the (10-11) Ca4S3 surface (R-3m) (10.2 Å thick film) was studied in DFT (LDA), where its work function φ equals 3.74 eV. Within DFT-PBEsol, a neutral S-site vacancy (V_{S}) in KFeSSe (P2) (32 atoms per supercell) (remark: doubtful: it relaxed to a cell whose proportions differ from the given one's by over 8%) is found to have a net spin magnetisation per cell of 0.000 Bohr magnetons and a largest single-site spin moment (m_max) of 2.618 Bohr magnetons. the (001) AgIn4 surface (I4/m) (7.3 Å thick film) was studied in hybrid DFT (HSE06) (remark: doubtful: the cell's symmetry or starting geometry may have kept it from a lower structure), where its electronic density of states near the Fermi level (within about 0.2 eV) equals 0.414 states/eV per atom. Zn on the In site (Zn_{In}) in a sheet of InGeS3 (1-in-8 replacement) was studied in DFT (r2SCAN), where its net spin magnetisation per cell equals 1 Bohr magnetons and its largest single-site spin moment (m_max) equals 0.043 Bohr magnetons. Within DFT (r2SCAN), In5AlP2As4 (Cm) is found to have a theoretical largest energy gap near the Fermi level of 0.701 eV and a theoretical HOMO-LUMO gap of 0.701 eV. Within TM, a thin (001)-oriented layer of RhSb (thickness t ≈ 10 Å) (remark: doubtful) is found to have an electronic density of states near the Fermi level (within about 0.2 eV) of 0.406 states/eV per atom. the (10-10) FeGa2Al6 surface (P-62m) (6.1 Å thick film) was studied in DFT (LDA), where its electronic density of states near the Fermi level (within about 0.2 eV) equals 0.571 states/eV per atom, its spin polarisation in the vicinity of the Fermi level equals -17.03 % and its largest single-site spin moment (m_max) equals 0.650 Bohr magnetons. A neutral F interstitial in AcIrCoO6 (P312) (27-atom cell) was studied in TM (remark: doubtful: the average over energy may be far from the value at the Fermi level itself, and can even change the other way), where its electronic density of states near the Fermi level (within about 0.4 eV) equals 0.579 states/eV per atom. Within hybrid DFT (HSE06), Zn on the In site (Zn_{In}) in CaInCl3 (Cmcm) (1-in-6 replacement) is found to have a theoretical largest energy gap near the Fermi level of 1.835 eV, a theoretical HOMO-LUMO gap of 1.835 eV, a net spin magnetisation per cell of 1 Bohr magnetons and a largest single-site spin moment (m_max) of 0.391 Bohr magnetons. A nanosheet of CoC4N2H4Cl2 was studied in TASK (remark: doubtful), where its theoretical largest energy gap near the Fermi level equals 0.860 eV and its theoretical HOMO-LUMO gap equals 0.860 eV. Within HISS, the (0001) surface of Pt7Pd2 (P-31m) (6.8 Å film) is found to have an electronic density of states near the Fermi level (within about 0.2 eV) of 0.684 states/eV per atom. the (10-10) Zr3Ti3GeSi2 surface (P-62m) (18.2 Å thick film) was studied in DFT-PBEsol, where its electronic density of states near the Fermi level (within about 0.2 eV) equals 0.854 states/eV per atom. V substituting for Mo in Zr2MoCu (Fm-3m) (1 in 8) was studied in hybrid DFT (HSE06) (remark: doubtful), where its net spin magnetisation per cell equals 2.723 Bohr magnetons. The (010) surface of KCl2 (C2/m) (6.5 Å film) was studied in DFT-PBEsol, where its surface energy σ equals 0.30 J/m2. A neutral Al-on-Pt antisite defect (Al_{Pt}) in PtCu2Al (P4/mmm) (relative to the pure elements, supercell of 32 atoms) was studied in DFT (LDA) (remark: doubtful: it includes the strain energy of another functional's geometry), where its formation energy E_f equals 1.45 eV. Within hybrid DFT (HSE06), the (110) LaAgZn2 surface (Fm-3m) (9.7 Å thick film) is found to have an electronic density of states near the Fermi level (within about 0.2 eV) of 0.648 states/eV per atom.